crystal	symmetry	functional	remark	energy of mixing from SnPt2Se6 and SnTi2Se6 in the R-3 structure [meV/atom]
PtTiSnSe6	R3, #146	MS-PBEl	doubtful: it includes the strain energy of another functional's geometry	33.29